Formula	Symmetry	Case	Functional	Remark	Result
3C-SiC	F-43m	Co on Si's site, net spin 3 μB at charge 0 and 4 μB at charge -1, in a metastable form at charge 0	DD-r2SCAN	the spin is unsure; such values missed their lab check	spectral width of the emission at T = 0 K (e⁻ capture, initial q = 0) 0.37 eV; PL band width W(0 K) for hole capture by the -1 state 0.31 eV
GaN	-	complex formed by phosphorus incorporated on the nitrogen sublattice and a nitrogen-site vacancy, net magnetization 0 μB (q = +3), 1 μB (q = +2)	DFT-r2SCAN	one charge is never the lowest (negative U); one charge would lose its carrier to a band; such values missed their lab check	spectral width of the emission at T = 0 K (e⁻ capture, initial q = +3) 0.39 eV
Si	-	complex formed by aluminum on a lattice site and carbon in an interstitial position, spin state with total moment 1 μB for defect charge 0 and 0 μB for defect charge -1, metastable form of the defect at charge -1	DD-r2SCAN	such values missed their lab check	PL band width W(0 K) for hole capture by the -1 state 0.13 eV
beta-Ga₂O₃	C2/m	complex formed by nitrogen incorporated on the oxygen sublattice and an oxygen-site vacancy, on O bonded to 3 Ga at 1.91 Å on average and O bonded to 4 Ga at 2.01 Å on average, magnetization 0 μB per cell at charge +1 and 1 μB per cell at charge 0, not the lowest-energy form at charge +1	DFT-HSE06	one charge is never the lowest (negative U); one vibration describes it poorly; the host also self-traps holes; such values missed their lab check	PL band width W(0 K) for hole capture by the 0 state 0.48 eV
alpha-Al2O3	R-3c	interstitial W, net spin 0 μB at charge +4 and 1 μB at charge +3	DD-r2SCAN	the same atoms are lower as another defect; a lower electronic state was found; one charge is never the lowest (negative U); the spin is unsure; it has rearranged away from the named sites; such values missed their lab check	spectral width of the emission at T = 0 K (e⁻ capture, initial q = +4) 0.61 eV; PL band width W(0 K) for hole capture by the +3 state 0.64 eV
HfZrO₄	Pc	complex formed by an oxygen-site vacancy and a zirconium-site vacancy, O site, CN = 1 Hf + 2 Zr, ⟨d⟩ = 2.11 Å, M = 0 μB (q = -2) and 1 μB (q = -3)	HISS	the host also self-traps holes; such values missed their lab check	PL band width W(0 K) for hole capture by the -3 state 0.55 eV